First-principles data

At the HSE06 level, Y4NiMn3O12 (P-1, no. 2) shows a theoretical E_g^dir of 1.64 eV.
At the HSE06 level, ErZnAsO (P4/nmm, no. 129) (remark: 4f levels left out) shows a theoretical E_g^dir of 1.75 eV.
At the HSE06 level, scheelite-type sodium neodymium double tungstate (I-4, no. 82) (remark: 4f levels left out) shows a theoretical E_g^dir of 5.71 eV and a theoretical E_g^SOC of 5.56 eV.
According to r2SCAN, CaRh2O4 (Pnma) has a net spin moment of 0.00 Bohr magnetons per atom.
According to r2SCAN+U, CsNiCrF6 (Imma, no. 74) (remark: the magnetic order is undecided) has a net spin moment of 0.00 Bohr magnetons per atom.
At the HSE06 level, Ag3FeV2O8 (C2/c) shows a net spin moment of 0.00 Bohr magnetons per atom.
According to r2SCAN, SrSiN2 (P21/c, no. 14) has a mass density of 4.33 g/cm3, an energy relative to the most stable decomposition products of -90 meV per atom and an E_coh of 5.40 eV atom⁻¹.
At the r2SCAN level, Na5Nd4Si4O16F (I-4) shows an electronic dielectric permittivity ε_el (r2SCAN meta-GGA) of 3.01.
At the r2SCAN+rVV10 level, Dy4Hg5Zn2 (P2/m) shows a mass density of 11.62 g/cm3, an energy relative to the most stable decomposition products of 73 meV per atom and a density of states at the Fermi energy of 0.59 per eV per atom.
According to r2SCAN+rVV10, Ac3Zn2Si4 (C2/m, no. 12) has a mass density of 7.19 g/cm3, an energy relative to the most stable decomposition products of -21 meV per atom, an E_coh of 4.49 eV atom⁻¹ and a density of states at the Fermi energy of 0.33 per eV per atom.
According to Boltzmann equation in the hybrid HSE06, anti-Ruddlesden-Popper Ca4Sb2O (I4/mmm, no. 139) (temperature: 300) has an average phonon linewidth as a percentage of frequency at 300 K from a BTE calculation at the HSE06 level of 48.28 %.
At the r2SCAN+rVV10 level, RbNaO (P4/nmm, no. 129) shows a mass density of 3.96 g/cm3, an energy relative to the most stable decomposition products of -17 meV per atom and an E_coh of 2.88 eV atom⁻¹.
At the r2SCAN level, the (111) Mn3Pd20P6 surface (Fm-3m, no. 225) shows a surface energy per unit area of 1.21 J m⁻².
According to r2SCAN, MgHfO3 (R3c) has a r2SCAN phonon thermal conductivity κ_ph in the direction of best heat conduction at 300 K of 13.54 W/mK.
According to r2SCAN+rVV10, Tl2CdSiTe4 (I-42m) has a mass density of 6.99 g/cm3, an energy relative to the most stable decomposition products of -20 meV per atom and an E_coh of 2.96 eV atom⁻¹. In experiments on it, the density is 7.075 g/cm³ (tetragonal, X-ray density).
At the r2SCAN level, Y4GeS3 (R-3m, no. 166) shows a r2SCAN square-wire resistivity ρ (w = 8 nm, T = 300 K, any SOC correction included) of 62.9 micro-ohm cm, a r2SCAN Drude scattering time τ of electrons at 300 K, including any SOC correction of 9.4 fs, a r2SCAN Ziman electron-phonon resistivity at 77 K, SOC-corrected where applicable of 6.80 micro-ohm cm, a r2SCAN plasma energy including any spin-orbit correction of 3.56 eV, a r2SCAN phonon-limited temperature coefficient of resistivity α at 300 K with any correction for spin-orbit coupling of 0.361 % per K and a maximum-to-minimum directional resistivity ratio of 1.36.